{"formula": "In₂Ti₆N", "sg": "P-3m1", "xc": "hybrid DFT (HSE06)", "density of states within about 0.2 eV of the Fermi level [states/eV per atom]": 0.816}
{"formula": "Zn₃HgSe₂Te₂", "sg": "Pm", "xc": "Stillinger-Weber (force field)", "bulk modulus [GPa]": 62}
{"formula": "AlO (aluminum monoxide)", "sg": "Immm", "xc": "DFT (r2SCAN)", "calculated band gap [eV]": 2.22}
{"formula": "FeSr₂H₆", "sg": "Fm-3m", "xc": "DFT (PBEsol)", "formation energy [eV per atom]": -0.58}